Calculated properties

Formula & Case & Method & Remark & Increase in infrared intensity per cell (equivalent single line of the same height) [km/mol] \\
\hline
otherwise hydrogen-terminated Si(110) surface & gain peak (mostly the Si-H stretch of SiH bonded to three Si; the lower in wavenumber of 2 such) in the infrared difference spectrum (after less before, reacting groups only, field normal to the surface, 20 cm-1 line width) of the step H2O(g) → OH* + H* (at two bonded surface atoms (bare Si and bare Si)), supercell cross-section 1.3 nm² & r2SCAN+rVV10 & not checked against measurements; the product may have lower forms & 18 \\
hydroxylated α-cristobalite SiO$_2$(101) (single silanols, 4.9 OH/nm²) & gain peak (mostly the wag of CH2 bonded to C and N) in the infrared difference spectrum (after less before, reacting groups only, field normal to the surface, 20 cm-1 line width) of the step O-H* + Hf(NEt2)4 → O-Hf(NEt2)3* + HNEt2, supercell cross-section 1.6 nm² & r2SCAN+rVV10 & not checked against measurements; the product may have lower forms & 25 \\
β-Si$_3$N$_4$(0001) covered with NH$_2$ (6.0 nm⁻²) and NH (6.0 nm⁻²) & gain peak (mostly the C-H stretch of CH bonded to two C and Ru) in the infrared difference spectrum (after less before, reacting groups only, field normal to the surface, 20 cm-1 line width) of the step Ru(chd)(CO)3 → Ru(chd)(CO)2* + CO (chd = 1,3-cyclohexadiene), supercell cross-section 1.5 nm² & r2SCAN+rVV10 & not checked against measurements; the product may have lower forms & 18 \\